DFT results

HLE17 run on PtSiS (Pca21) finished: hole effective mass mh* harmonically averaged over directions = 0.525 m_0
rev-vdW-DF2 run on IrBaCsH6 (F-43m) (remark: doubtful) finished: hole effective mass mh* harmonically averaged over directions = 7.793 m_0
mTASK run on AlGa2PSb2 (P3m1) finished: hole effective mass mh* harmonically averaged over directions = 0.153 m_0
PBEsol run on HfRb2FBr5 (I4mm) (remark: doubtful) finished: hole effective mass mh* harmonically averaged over directions = 0.922 m_0
PBEsol run on Zn2CdMg2Te5 (Imm2) finished: hole effective mass mh* harmonically averaged over directions = 0.290 m_0, shear modulus (VRH average) = 15.59 GPa, E_VRH = 41.64 GPa, polycrystalline Poisson's ratio ν (Hill average) = 0.335, longitudinal acoustic velocity (polycrystalline average) = 3.570 km/s
PBEsol run on BiMg3I3 (Pm) finished: hole effective mass mh* harmonically averaged over directions = 0.289 m_0
PBEsol run on AgLaCa2F8 (I4/mmm) (remark: doubtful) finished: hole effective mass mh* harmonically averaged over directions = 6.572 m_0
PBEsol run on CsO (Immm) finished: hole effective mass mh* harmonically averaged over directions = 1.508 m_0
PBEsol run on Tl2HSCl (P4mm) finished: hole effective mass mh* harmonically averaged over directions = 0.283 m_0
LDA run on PbSi4C5 (Imm2) finished: hole effective mass mh* harmonically averaged over directions = 0.645 m_0
HSE06 run on Ge2SO3 (P21) (remark: doubtful) finished: hole effective mass mh* harmonically averaged over directions = 3.643 m_0
mTASK run on TiHf2SiC4 (P3m1) finished: hole effective mass mh* harmonically averaged over directions = 2.758 m_0
PBEsol run on Hf2SrBa2O7 (I4/mmm) (remark: doubtful) finished: hole effective mass mh* harmonically averaged over directions = 1.553 m_0
OFR2 run on CaSrSi (F-43m) finished: hole effective mass mh* harmonically averaged over directions = 0.598 m_0
vdW-DF run on Ca4Sr2GeO8 (I4/mmm) finished: hole effective mass mh* harmonically averaged over directions = 1.125 m_0
AM05 run on AuAlTe2 (R-3m) finished: hole effective mass mh* harmonically averaged over directions = 0.393 m_0